Calculated properties

At the r2SCAN level, rhombohedral Cu₃Sn₄ [R3̄m] shows a formation energy of 0.06 eV/atom.
At the r2SCAN level, Sc5ZrZn4 [P4/mmm] shows a states at the Fermi level per eV per atom of its element (Sc 3d) of 1.11, a states at the Fermi level per eV per atom of its element (Zr 4d) of 1.28 and a states at the Fermi level per eV per atom of its element (Zn 3d) of 0.019.
According to r2SCAN+rVV10, triclinic C₂H₂₄Co₂N₂₂O₈ [P1̄] has a nearest neighbours (N–H) of 1.02 Å, a nearest neighbours (O–N) of 1.24 Å, a nearest neighbours (N–N) of 1.26 Å, a nearest neighbours (C–N) of 1.34 Å and a nearest neighbours (Co–N) of 1.92 Å.
According to r2SCAN, tetragonal Co₂Ni₉Zn [P4/mmm] has a colour CIELAB (L*) of 86, a colour CIELAB (a*) of 0.00, a colour CIELAB (b*) of 1 and a colour CIELAB (C*) of 1.